First-principles data

| formula | symmetry | system | theory | remark | result |
|---|---|---|---|---|---|
| interface of Ga$_{0.25}$In$_{0.75}$As with In$_{0.3125}$Al$_{0.6875}$As$_{0.625}$Sb$_{0.375}$, (001) orientation, at the in-plane lattice constant of In$_{0.25}$Al$_{0.75}$As | - | - | HSE06 with spin–orbit coupling | - | CBM of In0.3125Al0.6875As0.625Sb0.375 relative to Ga0.25In0.75As 0.963 eV; VBM of Ga0.25In0.75As relative to In0.3125Al0.6875As0.625Sb0.375 -0.114 eV; calculated E$_{g}$(Ga0.25In0.75As) 0.468 eV; calculated E$_{g}$(In$_{0.3125}$Al$_{0.6875}$As$_{0.625}$Sb$_{0.375}$) 1.32 eV |
| ScTaO$_{4}$(11-1) (P2/c) with an In(110) (I4/mmm) overlayer | - | - | r²SCAN+rVV10 | this method failed a lab check: work of separation | W$_{sep}$ 0.540 J/m2 |
| AlN(10-10) (P6$_{3}$mc)/HfO$_{2}$(100) (Pca2$_{1}$) heterojunction | - | - | r²SCAN+rVV10 with HSE06 band edges | - | VBM of AlN relative to HfO$_{2}$ 1.80 eV; CBM of AlN relative to HfO$_{2}$ 1.41 eV |
| ZnO(0001)A (P6$_{3}$mc)/MoSe$_{2}$(0001) (P6$_{3}$/mmc) heterojunction | - | - | r²SCAN+rVV10 with HSE06 band edges | - | VBM of ZnO relative to MoSe$_{2}$ -0.367 eV; CBM of ZnO relative to MoSe$_{2}$ 0.754 eV |
| interface of Si with Ge$_{0.84375}$Si$_{0.15625}$, (001) orientation, at the in-plane lattice constant of Ge$_{0.99}$Sn$_{0.01}$ | - | - | HSE06 with spin–orbit coupling | - | CBM of Ge0.84375Si0.15625 relative to Si 0.804 eV; VBM of Si relative to Ge0.84375Si0.15625 -0.422 eV; calculated E$_{g}$(Si) 0.442 eV; calculated E$_{g}$(Ge0.84375Si0.15625) 0.824 eV |
| interface of Ga0.625In0.375N with Ga0.6875In0.3125N, (10−10) orientation, at the in-plane lattice constant of Ga0.625In0.375N | - | - | HSE06 with spin–orbit coupling | - | CBM of Ga0.6875In0.3125N relative to Ga0.625In0.375N 0.0693 eV; calculated E$_{g}$(Ga0.625In0.375N) 1.88 eV; calculated E$_{g}$(Ga0.6875In0.3125N) 1.91 eV |
| Na$_{2}$Te(111) (Fm-3m) with a WN(0001) (P-6m2) overlayer | - | - | r²SCAN+rVV10 | this method failed a lab check: work of separation | W$_{sep}$ 0.957 J/m2 |
| BN(111)B (F-43m) with a Zr$_{2}$InN(0001) (P6$_{3}$/mmc) overlayer, lattice match 2 | - | - | r²SCAN+rVV10 | this method failed a lab check: work of separation | W$_{sep}$ 4.11 J/m2 |
| SrCl$_{2}$(111) (Fm-3m) with a Mo$_{3}$B$_{2}$(110) (P4/mbm) overlayer | - | - | r²SCAN+rVV10 | - | shortest interatomic distance across the interface 2.55 angstrom; interface dipole 1.21 eV |
| tantalum nickel boride (TaNiB) | Pnma | (210) surface plane, spin polarization neglected | DFT (r2SCAN) | - | E$_{surf}$ 3.06 J/m2 |
| MgBr$_{2}$(0001) (P-3m1)/Tm$_{2}$O$_{2}$S(0001) (P-3m1) heterojunction | - | - | r²SCAN+rVV10 with HSE06 band edges | 4f levels left out | VBM of MgBr$_{2}$ relative to Tm$_{2}$O$_{2}$S -2.43 eV; CBM of MgBr$_{2}$ relative to Tm$_{2}$O$_{2}$S -1.11 eV |
| Bi$_{2}$MoO$_{6}$(120) (Pca2$_{1}$) with a CdF$_{2}$(110) (Fm-3m) overlayer | - | - | r²SCAN+rVV10 | - | W$_{sep}$ 0.833 J/m2; shortest interatomic distance across the interface 2.14 angstrom; interface dipole -0.191 eV |
| Si$_{2}$CN$_{4}$(100) (Aea2) contacted by Pt(110) (Fm-3m), lattice match 2 | - | - | r²SCAN+rVV10 with HSE06 band edges | this method failed a lab check: a barrier's change between two metals on one substrate | Schottky barrier to the conduction band 3.66 eV; Schottky barrier to the valence band 2.11 eV |
| GaF$_{3}$(01-12) (R-3c)/IrF$_{3}$(01-12) (R-3c) heterojunction | - | - | r²SCAN+rVV10 with HSE06 band edges | - | VBM of GaF$_{3}$ relative to IrF$_{3}$ -4.30 eV; CBM of GaF$_{3}$ relative to IrF$_{3}$ 0.235 eV |
| SrGd$_{2}$O$_{4}$(001) (Pnma) contacted by LaZn(100) (Pm-3m) | - | - | r²SCAN+rVV10 with HSE06 band edges | this method failed a lab check: a barrier's change between two metals on one substrate; 4f levels left out | Schottky barrier to the conduction band 0.972 eV; Schottky barrier to the valence band 4.12 eV |
| TiO$_{2}$(100) (P4$_{2}$/mnm) with a Mo$_{2}$C(101) (Pbcn) overlayer, lattice match 3 | - | - | r²SCAN+rVV10 | this method failed a lab check: work of separation | W$_{sep}$ 1.76 J/m2 |
| LaMg$_{2}$(111) (Fd-3m) with a La(0001) (P6$_{3}$/mmc) overlayer | - | - | r²SCAN+rVV10 | - | W$_{sep}$ 1.96 J/m2; shortest interatomic distance across the interface 3.48 angstrom; work function difference (La minus LaMg$_{2}$) -0.494 eV |
| interface of Cd$_{0.5625}$Zn$_{0.4375}$Te with Zn$_{0.0625}$Cd$_{0.0625}$Mg$_{0.875}$Te, (001) orientation, at the in-plane lattice constant of Zn$_{0.1875}$Cd$_{0.8125}$Te | - | - | HSE06 with spin–orbit coupling | - | CBM of Zn0.0625Cd0.0625Mg0.875Te relative to Cd0.5625Zn0.4375Te 0.684 eV; VBM of Cd0.5625Zn0.4375Te relative to Zn0.0625Cd0.0625Mg0.875Te 0.662 eV; calculated E$_{g}$(Cd0.5625Zn0.4375Te) 1.40 eV; calculated E$_{g}$(Zn$_{0.0625}$Cd$_{0.0625}$Mg$_{0.875}$Te) 2.75 eV |
| HfN | P-6m2 | - | DFT (r2SCAN) | - | maximum on-site magnetic moment 0.09 μ_B; volume magnetization μ$_{0M}$ 0.00 T; absolute spin polarisation at the Fermi level 0.00 %; energetic preference for ferromagnetism over the lowest-lying alternative ordering -17 meV per magnetic atom |
| interface of Ge$_{0.8125}$Si$_{0.1875}$ with Sn$_{0.03125}$Si$_{0.96875}$, (001) orientation, at the in-plane lattice constant of Si$_{0.5}$Ge$_{0.5}$ | - | - | HSE06 with spin–orbit coupling | - | CBM of Sn0.03125Si0.96875 relative to Ge0.8125Si0.1875 -0.542 eV; VBM of Ge0.8125Si0.1875 relative to Sn0.03125Si0.96875 0.553 eV; calculated E$_{g}$(Ge0.8125Si0.1875) 0.812 eV; calculated E$_{g}$(Sn0.03125Si0.96875) 0.824 eV |
| AgCoO$_{2}$(0001) (P6$_{3}$/mmc) with a LiF(100) (Fm-3m) overlayer | - | - | r²SCAN+rVV10 | - | W$_{sep}$ 0.279 J/m2; shortest interatomic distance across the interface 2.29 angstrom; interface dipole -1.77 eV |
| ZnGa$_{2}$O$_{4}$(100) (Fd-3m) with an Ag(100) (Fm-3m) overlayer | - | - | r²SCAN+rVV10 | this method failed a lab check: work of separation | W$_{sep}$ 1.19 J/m2 |
| C2/m NbAs2(20-1) on P-4m2 Si3Ge(210) [diamond structure (310)] | - | - | r²SCAN+rVV10 | - | shortest interatomic distance across the interface 2.31 angstrom; interface dipole 0.469 eV |
| Cd5OS4 | P-4m2 | - | hybrid DFT (HSE06) | - | calculated bandgap energy 1.16 eV |